Calculated properties

Ba₃SbO in Pm3̄m by r²SCAN+rVV10 → ħω_p (intraband, unscreened) 3.49 eV, lowest-energy plasmon 1.58 eV, photon-energy span of the clear window above the plasmon 0.00 eV, solar absorptance α_s (opaque) 61 %, luminous transmittance T_lum for a 10 nm thin film 74 %, absorptive part ε_2 of the interband dielectric function averaged from 800 to 2500 nm 7.2
Sc2AgSn3 in C2/c by r2SCAN → ħω_p (intraband, unscreened) 2.90 eV, minimum Drude plasma frequency over polarization directions 2.44 eV, lowest-energy plasmon 14.21 eV, LSPR quality factor −ε′/ε″ (λ = 633 nm) 0.11, solar absorptance α_s (opaque) 38 %, luminous transmittance T_lum for a 10 nm thin film 18 %
CaLa₂Mg₅ in I4/mmm by r2SCAN → ħω_p (intraband, unscreened) 3.11 eV, minimum Drude plasma frequency over polarization directions 2.64 eV, lowest-energy plasmon 10.54 eV, LSPR quality factor −ε′/ε″ (λ = 633 nm) 0.45, solar absorptance α_s (opaque) 36 %, luminous transmittance T_lum for a 10 nm thin film 28 %
Hf₄Fe₅Al in P4/mmm by r2SCAN → ħω_p (intraband, unscreened) 3.16 eV, minimum Drude plasma frequency over polarization directions 1.38 eV, lowest-energy plasmon 18.85 eV, solar absorptance α_s (opaque) 46 %, luminous transmittance T_lum for a 10 nm thin film 23 %, bandwidth of hyperbolic dispersion 0.00 eV